{"compound": "CsH2O3PSe", "space_group": "Cm, monoclinic", "method": "r2SCAN meta-GGA", "electron effective mass m* [mₑ]": 0.46}
{"compound": "rubidium sodium indium bromide (Rb2NaIn3Br6)", "space_group": "C2/m, monoclinic", "method": "r²SCAN+rVV10", "electron effective mass m* [mₑ]": 0.47}
{"compound": "Li2ZnN2H2", "space_group": "Pbcn", "method": "r2SCAN meta-GGA", "electron effective mass m* [mₑ]": 0.34}
{"compound": "Cs2NbAtBr5", "space_group": "Fmm2", "method": "r²SCAN+rVV10", "electron effective mass m* [mₑ]": 1.50}
{"compound": "rubidium aluminum sulfide (Rb3AlS3)", "space_group": "C2/m, monoclinic", "method": "r²SCAN+rVV10", "electron effective mass m* [mₑ]": 0.38}
{"compound": "NiO8P2Sn", "space_group": "P2_1/m, monoclinic", "method": "r²SCAN+U", "electron effective mass m* [mₑ]": 0.60}
{"compound": "CaH4O8P2", "space_group": "P-1, triclinic", "method": "r2SCAN meta-GGA", "electron effective mass m* [mₑ]": 0.52}
{"compound": "Nb2Se4Si", "space_group": "P2_1/c, monoclinic", "method": "r²SCAN+rVV10", "electron effective mass m* [mₑ]": 0.56}
{"compound": "Sr2CaAsN", "space_group": "P4/mmm", "method": "r²SCAN+rVV10", "electron effective mass m* [mₑ]": 0.22}
{"compound": "C2Cl9P", "space_group": "R-3m, rhombohedral", "method": "r²SCAN+rVV10", "electron effective mass m* [mₑ]": 2.00}
{"compound": "PaOSCl", "space_group": "R3m", "method": "r²SCAN+rVV10", "electron effective mass m* [mₑ]": 6.60}
{"compound": "magnesium aluminum molybdenum sulfide (Mg2Al3MoS8)", "space_group": "R-3m, rhombohedral", "method": "r2SCAN meta-GGA", "electron effective mass m* [mₑ]": 1.10}
{"compound": "Ag2PbCdCl6", "space_group": "R-3", "method": "r²SCAN+rVV10", "electron effective mass m* [mₑ]": 0.63}
{"compound": "B4Se7Sr", "space_group": "Pmn2_1, orthorhombic", "method": "r2SCAN meta-GGA", "electron effective mass m* [mₑ]": 0.63}
{"compound": "K4CeHo3O8", "space_group": "R-3m", "method": "r²SCAN+U", "electron effective mass m* [mₑ]": 0.74}
{"compound": "C2H14N2Nd2O16S4", "space_group": "P21/c", "method": "r²SCAN+rVV10", "electron effective mass m* [mₑ]": 2.50}
{"compound": "K2PbPuS4", "space_group": "P2/m", "method": "r²SCAN+rVV10", "electron effective mass m* [mₑ]": 7.90}
{"compound": "CsF4IO", "space_group": "Pnma, orthorhombic", "method": "r2SCAN meta-GGA", "electron effective mass m* [mₑ]": 3.10}
{"compound": "AlAsO3", "space_group": "R-3", "method": "r²SCAN+rVV10", "electron effective mass m* [mₑ]": 1.50}
{"compound": "thallium chromium sulfide (Tl2CrS3)", "space_group": "C2/c, monoclinic", "method": "r²SCAN+rVV10", "electron effective mass m* [mₑ]": 1.80}
{"compound": "francium silver protactinium sulfide (FrAgPaS3)", "space_group": "Cmcm, orthorhombic", "method": "r²SCAN+rVV10", "electron effective mass m* [mₑ]": 8.00}
{"compound": "BaRh2(P2O7)2", "space_group": "P-1", "method": "r2SCAN meta-GGA", "electron effective mass m* [mₑ]": 2.80}
{"compound": "AsIn4P3", "space_group": "Amm2, orthorhombic", "method": "r²SCAN+rVV10", "electron effective mass m* [mₑ]": 0.07}
{"compound": "niobium chloride (Nb3Cl7)", "space_group": "Cmce, orthorhombic", "method": "r2SCAN meta-GGA", "electron effective mass m* [mₑ]": 17.00}